First-principles data

We ran our DFT code (PBEsol) on AlN: AlN with 1 Ge added, and 1 Al and 2 N removed, in charge state −1, structure f33d0c and found that its energy relative to the initial configuration is 1.88 eV.
We ran our DFT code (r2SCAN) on 10^16.2 cm⁻³ Zn-doped InSe from growth at 370 °C and anion share 1 (remark: an upper limit) and found that its log10 of the compensating charge concentration in cm⁻³ is 12.
We ran VASP (PBEsol) on the NbMo (B2) system at a degree of Mo richness of 0.6 and found that its ⟨γ⟩ is 2.69 J/m^2, its spread in electron work function (EWF) is 415 meV and its average surface stress f is 1.95 N/m.
We ran DFT-PBE on gamma-Nb4N3 [I4/mmm] and found that its net magnetic moment μ is 0.00 μB per atom.
When Si:Ga ([Ga] = 3.5×10¹³ cm⁻³, strain ε = +0.42%) is calculated with VASP (r2SCAN) (remark: the next with an even envelope), the splitting ΔE to the next level is 31.0 meV.
When CoCaSi [P4/nmm, #129] is calculated with r2SCAN+rVV10, the calculated density is 3.91 g/cm³, the energy above the lowest-energy combination of other phases is 15 meV per atom, the crystal binding energy relative to isolated atoms is 4.49 eV/atom and the electronic DOS g(E_F) is 0.42 per eV per atom.
When LuSi [Pnma, #62] is calculated with DFT-PBE, the cell volume per atom is 20.0 Å^3/atom.
When Ir3CaP2 [Imma, #74] is calculated with DFT-r2SCAN, the net magnetic moment μ is 0.00 μB per atom.